Computed values

PBEsol on r2SCAN geometries gives W_Nb in NbAl3 (space group I4/mmm, no. 139) (Δμi ≤ 0 and vacancy E_f ≥ 0 as the only bounds on the rich limits, no limits from other compounds) (remark: not checked against measurements) a defect formation energy of dissolved W, Nb-rich chemical potentials, bulk W reference of 1.06 eV and a defect formation energy of dissolved W, Al-rich chemical potentials, bulk W reference of -0.63 eV. RPBE on r2SCAN geometries gives Bi_C in ZrC (space group Fm-3m, no. 225) (Δμi ≤ 0 and vacancy E_f ≥ 0 as the only bounds on the rich limits, no limits from other compounds) (remark: not checked against measurements) a defect formation energy of dissolved Bi, Zr-rich chemical potentials, bulk Bi reference of 5.84 eV and a defect formation energy of dissolved Bi, C-rich chemical potentials, bulk Bi reference of 6.72 eV. r²SCAN gives Al_Ni in Ni2Si (space group Pnma, no. 62) (lowest of the nonequivalent sites, elemental-reference or zero-vacancy-energy bounds for the rich limits, equilibrium with other compounds disregarded) (remark: not checked against measurements) a defect formation energy of dissolved Al, Ni-rich chemical potentials, bulk Al reference of 0.75 eV and a defect formation energy of dissolved Al, Si-rich chemical potentials, bulk Al reference of -0.04 eV. PBEsol on r2SCAN geometries predicts that interstitial W in NbB2 (space group P6/mmm) (remark: not checked against measurements; it pushes an atom of B off its site) has a solution energy of W relative to bulk W of 10.65 eV.